Computed values

Task: estimate the r2SCAN+rVV10 result for Y6Si2PTe3 in C2/m.
Answer: elastic tensor component C$_{44}$ 71.5 GPa, elastic tensor component C$_{55}$ 42.2 GPa, elastic tensor component C$_{66}$ 36.2 GPa, elastic tensor component C$_{15}$ 16.2 GPa, elastic tensor component C$_{25}$ -8.7 GPa and elastic tensor component C$_{35}$ -7.0 GPa

Q: What does r2SCAN+rVV10 give for K$_{2}$C$_{4}$O$_{2}$S$_{2}$·2H$_{2}$O in P2$_{1}$/c?
A: The elastic tensor component C$_{11}$ is 37.1 GPa, the elastic tensor component C$_{12}$ is 14.8 GPa, the elastic tensor component C$_{13}$ is 11.7 GPa, the elastic tensor component C$_{22}$ is 24.7 GPa, the elastic tensor component C$_{23}$ is 12.9 GPa and the elastic tensor component C$_{33}$ is 24.8 GPa.

Task: estimate the r²SCAN result for Ca2CrN3 in P-1.
Answer: elastic tensor component C$_{45}$ -2.5 GPa, elastic tensor component C$_{46}$ -2.4 GPa and elastic tensor component C$_{56}$ -8.7 GPa

Q: What does r2SCAN+rVV10 give for CaV2F12 in P-1?
A: The elastic tensor component C$_{24}$ is 1.5 GPa, the elastic tensor component C$_{25}$ is 2.1 GPa, the elastic tensor component C$_{26}$ is 2.1 GPa, the elastic tensor component C$_{34}$ is 1.2 GPa, the elastic tensor component C$_{35}$ is -4.5 GPa and the elastic tensor component C$_{36}$ is 4.1 GPa.

Task: estimate the r²SCAN result for La$_{3}$Re$_{2}$O$_{9}$ in P$\bar{1}$.
Answer: elastic tensor component C$_{24}$ -8.7 GPa, elastic tensor component C$_{25}$ 1.0 GPa, elastic tensor component C$_{26}$ -3.3 GPa, elastic tensor component C$_{34}$ 5.5 GPa, elastic tensor component C$_{35}$ 8.2 GPa and elastic tensor component C$_{36}$ 0.3 GPa

Task: estimate the r2SCAN+rVV10 result for C$_{5}$H$_{5}$NICl in P$\bar{1}$.
Answer: elastic tensor component C$_{44}$ 3.3 GPa, elastic tensor component C$_{55}$ 9.3 GPa, elastic tensor component C$_{66}$ 5.9 GPa, elastic tensor component C$_{14}$ 2.0 GPa, elastic tensor component C$_{15}$ 3.5 GPa and elastic tensor component C$_{16}$ 1.7 GPa

Q: What does r²SCAN give for Cs3Gd(PO4)2 in P21?
A: The elastic tensor component C$_{46}$ is -2.2 GPa.

Q: What does r2SCAN+rVV10 give for C11H17NO2 in P21?
A: The elastic tensor component C$_{11}$ is 54.0 GPa, the elastic tensor component C$_{12}$ is 6.6 GPa, the elastic tensor component C$_{13}$ is 8.4 GPa, the elastic tensor component C$_{22}$ is 21.1 GPa, the elastic tensor component C$_{23}$ is 9.1 GPa and the elastic tensor component C$_{33}$ is 30.3 GPa.

Q: What does r2SCAN+rVV10 give for C$_{6}$H$_{7}$N$_{3}$OS in P$\bar{1}$?
A: The elastic tensor component C$_{44}$ is 15.2 GPa, the elastic tensor component C$_{55}$ is 4.4 GPa, the elastic tensor component C$_{66}$ is 9.8 GPa, the elastic tensor component C$_{14}$ is -4.6 GPa, the elastic tensor component C$_{15}$ is 2.0 GPa and the elastic tensor component C$_{16}$ is -0.3 GPa.

Q: What does r2SCAN+U give for NaFeGe$_{2}$O$_{6}$ pyroxene?
A: The elastic tensor component C$_{46}$ is 8.9 GPa.

Task: estimate the r2SCAN+rVV10 result for C$_{8}$H$_{6}$BrIN$_{2}$O$_{3}$ in P$\bar{1}$.
Answer: elastic tensor component C$_{45}$ -3.1 GPa, elastic tensor component C$_{46}$ 0.6 GPa and elastic tensor component C$_{56}$ -1.5 GPa

Task: estimate the r²SCAN result for ZrCu$_{7}$Ga$_{5}$ in Imm2.
Answer: elastic tensor component C$_{11}$ 210 GPa, elastic tensor component C$_{12}$ 88.0 GPa, elastic tensor component C$_{13}$ 89.3 GPa, elastic tensor component C$_{22}$ 277 GPa, elastic tensor component C$_{23}$ 72.6 GPa and elastic tensor component C$_{33}$ 252 GPa

Q: What does r2SCAN+rVV10 give for InTeS in P2$_{1}$/c?
A: The elastic tensor component C$_{44}$ is 39.0 GPa, the elastic tensor component C$_{55}$ is 20.1 GPa, the elastic tensor component C$_{66}$ is 6.8 GPa, the elastic tensor component C$_{15}$ is 7.8 GPa, the elastic tensor component C$_{25}$ is 3.2 GPa and the elastic tensor component C$_{35}$ is -0.4 GPa.

Q: What does r²SCAN give for La$_{2}$IrPt$_{3}$Al$_{4}$ in P$\bar{4}$m2?
A: The elastic tensor component C$_{11}$ is 170 GPa, the elastic tensor component C$_{12}$ is 122 GPa, the elastic tensor component C$_{13}$ is 104 GPa, the elastic tensor component C$_{33}$ is 172 GPa, the elastic tensor component C$_{44}$ is 51.7 GPa and the elastic tensor component C$_{66}$ is 34.4 GPa.

Task: estimate the r2SCAN+rVV10 result for ReNCl$_{4}$ in I4.
Answer: elastic tensor component C$_{11}$ 22.4 GPa, elastic tensor component C$_{12}$ 10.6 GPa, elastic tensor component C$_{13}$ 8.5 GPa, elastic tensor component C$_{33}$ 64.9 GPa, elastic tensor component C$_{44}$ 10.6 GPa and elastic tensor component C$_{66}$ 16.6 GPa

Q: What does r2SCAN+rVV10 give for GeIr$_{2}$Se$_{5}$ in P2/m?
A: The elastic tensor component C$_{46}$ is -2.1 GPa.